According to r²SCAN, Ni$_2$Pt$_3$Cu$_4$ intermetallic in C2/m, no. 12 has a distance between nearest nickel atoms of 2.51 angstrom, a distance between nearest copper atoms of 2.52 angstrom, a nearest-neighbour bond length d(Ni–Pt) of 2.56 angstrom and a nearest-neighbour bond length d(Pt–Cu) of 2.61 angstrom. According to r2SCAN+rVV10, C$_{16}$H$_{20}$CuN$_{14}$ in P$\bar{1}$, no. 2 has a depth of the other spin channel's band edge below the valence band maximum of 0.15 eV and a fully spin-polarised energy range at the bottom of the conduction band of 0.73 eV. At the r²SCAN level, barium palladium arsenide (BaPd$_3$As) in P4/nmm, no. 129 shows a 5p orbital population per Ba atom (occupied states) of 6.0, an E$_F$-referenced center of mass of the occupied Ba 5p partial DOS of -13.15 eV, a 4d orbital population per Pd atom (occupied states) of 9.4, an E$_F$-referenced center of mass of the occupied Pd 4d partial DOS of -2.62 eV, a 4s orbital population per As atom (occupied states) of 1.6 and an E$_F$-referenced center of mass of the occupied As 4s partial DOS of -11.53 eV. At the r2SCAN+rVV10 level, As5Se8 in F-43m shows a 4s orbital population per As atom (occupied states) of 1.9, an E$_F$-referenced center of mass of the occupied As 4s partial DOS of -10.94 eV, a 4p orbital population per As atom (occupied states) of 2.7, a 4p orbital population per Se atom (occupied states) of 4.3 and an E$_F$-referenced center of mass of the occupied Se 4p partial DOS of -3.27 eV. At the r²SCAN level, lanthanum oxide (LaO$_2$) in P$\bar{1}$, no. 2 shows an average volume of lanthanum atoms by Bader partitioning of 19.2 Å^3 and an average volume of oxygen atoms by Bader partitioning of 15.0 Å^3. At the r²SCAN level, FeRuRh$_2$ intermetallic in I4/mmm, no. 139 shows a reflectivity (450 nm) of 73 %, a reflectivity (550 nm) of 76 %, a reflectivity (633 nm) of 77 % and a reflectivity (650 nm) of 77 %. According to r2SCAN+U, NiWO(PO$_4$)$_2$ in Pnma, no. 62 has a G of 32.6 GPa, a modulus of elasticity in tension of 77.5 GPa, a ν of 0.19, a theoretical density of 4.32 g cm⁻³, a bulk modulus of elasticity of 26.0 GPa and a Ranganathan–Ostoja-Starzewski anisotropy index of 4.6. According to r²SCAN, Ta2Mn2Ir2GaAl in P-4m2 has a rate of change of the band gap with pressure of -7.7 meV/GPa, a theoretical V(dE_g/dV) of 1.96 eV, a theoretical hydrostatic deformation potential of the lowest direct gap (dE/d ln V) of 1.76 eV and a bulk modulus of elasticity of 254 GPa. At the r²SCAN level, MgNi$_4$Al$_3$ intermetallic in R$\bar{3}$m, no. 166 shows an ε′(633 nm) of -0.99 and an imaginary part of the dielectric constant at a wavelength of 633 nm of 8.5. According to r²SCAN, thortveitite-type magnesium pyroarsenate has a rate of change of the band gap with pressure of 46.9 meV/GPa, a theoretical V(dE_g/dV) of -5.35 eV, a theoretical hydrostatic deformation potential of the lowest direct gap (dE/d ln V) of -5.35 eV and a bulk modulus of elasticity of 114 GPa. At the r²SCAN level, Ag$_4$AuGa$_3$ intermetallic in I4/mmm, no. 139 shows a ρλ along the worst axis of 13.1 ×10⁻¹⁶ Ω m². According to r²SCAN, Rh$_3$In intermetallic in I4/mmm, no. 139 has a reflectivity (450 nm) of 67 %, a reflectivity (550 nm) of 68 %, a reflectivity (633 nm) of 67 % and a reflectivity (650 nm) of 67 %.